According to PBE, Ce3Co5Ni (Imma, #74) has a density of 9.64 g/cm³, an energy above competing phases of -5 meV/atom, a cohesive energy of 5.05 eV/atom and a states at Fermi level of 0.97 per eV per atom.